hafnium oxide (Pca21), Si incorporated on the Hf sublattice paired with Sc incorporated on the Hf sublattice, charge -2, spin 1/2, about C1 symmetry, nucleus: O with 1 Si at 1.70 Å and 2 Hf at 2.09 to 2.24 Å, 1.7 Å from the atom with the most spin / DD-PBE0 on HSE06 geometries (remark: the electron may be partly the host's own; the sign means little, as η is near 1) / ¹⁷O nuclear quadrupole coupling e²Qq/h: -3.55 MHz
monoclinic zirconia, vanadium incorporated on the Zr sublattice, charge +2, spin 1/2, about C1 symmetry, nucleus: O with 3 Zr at 2.15 to 2.22 Å and 1 O at 2.42 Å, with the most spin / r2SCAN on HSE06 geometries (remark: a lower, rearranged state exists) / ¹⁷O nuclear quadrupole coupling e²Qq/h: -11.1 MHz / local spin population from Voronoi analysis: 0.696 electrons
cubic yttrium oxide (Ia-3), O vacancy paired with Al incorporated on the Y sublattice, charge +1, spin 1/2, on the Y site with 6 O at a mean 2.28 Å, about C1 symmetry, nucleus: O with 4 Y at 2.20 to 2.36 Å, 6.09 Å from the atom with the most spin / r2SCAN on HSE06 geometries / ¹⁷O nuclear quadrupole coupling e²Qq/h: -0.83 MHz / local spin population from Voronoi analysis: 0.011 electrons
alpha-alumina, Ir incorporated on the Al sublattice, charge +3, spin 3/2, about C3 symmetry, nucleus: O with 4 Al at 1.84 to 2.03 Å, 3.49 Å from the atom with the most spin, mean of 3 alike / r2SCAN on HSE06 geometries / ¹⁷O nuclear quadrupole coupling e²Qq/h: 1.88 MHz / local spin population from Voronoi analysis: 0.026 electrons
HZO (Pc), Ta incorporated on the Hf sublattice paired with La incorporated on the Zr sublattice, polar orthorhombic phase, Hf and Zr in alternate (001) planes, charge -1, spin 1/2, about C1 symmetry, nucleus: O with 1 Ta at 2.05 Å, 1 Zr at 2.15 Å and 1 Hf at 2.17 Å, 2.05 Å from the atom with the most spin / r2SCAN on HSE06 geometries / ¹⁷O nuclear quadrupole coupling e²Qq/h: 2.42 MHz / local spin population from Voronoi analysis: 0.038 electrons
β-gallium oxide (C2/m), C incorporated on the O sublattice paired with C incorporated on the O sublattice, charge +1, spin 1/2, on the O site with 3 Ga at a mean 1.91 Å and the O site with 3 Ga at a mean 1.91 Å, about Ci symmetry, nucleus: O with 3 Ga at 1.83 to 1.92 Å, 2.9 Å from the atom with the most spin, mean of 2 alike / r2SCAN on HSE06 geometries / ¹⁷O nuclear quadrupole coupling e²Qq/h: 6.37 MHz / local spin population from Voronoi analysis: 0.012 electrons
zircon-type ZrSiO4, O vacancy paired with Al incorporated on the Si sublattice, charge +2, spin 1/2, about C1 symmetry, nucleus: O with 1 Si at 1.62 Å and 2 Zr at 2.14 to 2.28 Å, 2.61 Å from the atom with the most spin / r2SCAN on HSE06 geometries / ¹⁷O nuclear quadrupole coupling e²Qq/h: 2.47 MHz / local spin population from Voronoi analysis: 0.036 electrons
anatase TiO2 (I41/amd), Cr on Ti's site, charge -1, spin 3/2, about D2d symmetry, nucleus: O with 2 Ti at 1.90 to 1.91 Å and 1 Cr at 1.98 Å, 1.98 Å from the atom with the most spin, mean of 2 alike / r2SCAN on HSE06 geometries / ¹⁷O nuclear quadrupole coupling e²Qq/h: 1.72 MHz / local spin population from Voronoi analysis: 0.019 electrons
α-quartz GeO2 (P3121), vacancy of Ge next to a vacancy of O, charge +1, spin 1/2, about C1 symmetry, nucleus: O with 1 O at 1.45 Å and 1 Ge at 1.81 Å, part of the defect, 2.82 Å from the atom with the most spin / r2SCAN on HSE06 geometries / ¹⁷O nuclear quadrupole coupling e²Qq/h: -17.9 MHz / local spin population from Voronoi analysis: 0.027 electrons
magnesium oxide, Pd incorporated on the Mg sublattice, charge 0, spin 1, about Oh symmetry, nucleus: O with 5 Mg at 2.04 to 2.11 Å and 1 Pd at 2.20 Å, 2.2 Å from the atom with the most spin, mean of 6 alike / r2SCAN on HSE06 geometries / ¹⁷O nuclear quadrupole coupling e²Qq/h: -2.32 MHz / local spin population from Voronoi analysis: 0.106 electrons
zinc oxide, Ir incorporated on the Zn sublattice, charge +2, spin 1/2, about Cs symmetry, nucleus: O with 4 Zn at 1.94 to 1.98 Å, 5.05 Å from the atom with the most spin, mean of 2 alike / r2SCAN on HSE06 geometries (remark: sensitive to the k-mesh) / ¹⁷O nuclear quadrupole coupling e²Qq/h: -0.41 MHz / local spin population from Voronoi analysis: 0.007 electrons
hafnium silicate (I41/amd), vanadium incorporated on the Hf sublattice, charge -1, spin 1, about Cs symmetry, nucleus: O with 1 Si at 1.62 Å, 1 V at 2.10 Å and 1 Hf at 2.22 Å, 2.1 Å from the atom with the most spin, mean of 2 alike / DFT-HSE06 (remark: the sign means little, as η is near 1) / ¹⁷O nuclear quadrupole coupling e²Qq/h: 3.41 MHz / EFG asymmetry parameter η: 0.95